Computed values

According to DFT-PBE, orthorhombic Cs5Cu2F8 (cesium copper fluoride) (Immm) has a volume per atom of 27.8 Å³ per atom.

In experiments on TlInGe2Se6 (trigonal, R3), the band gap is 2.38 eV. At the DFT-HSE06 level, TlInGe2Se6 (P1) shows a calculated smallest direct gap of 2.80 eV.

At the DFT-HSE06 level, monoclinic K2MgSiS4 (P21) shows a calculated smallest direct gap of 4.73 eV.

According to DFT-r2SCAN, tetragonal YFe4P2 (yttrium iron phosphide) (P42/mnm) has a magnetization M of 1.47 Bohr magnetons per atom.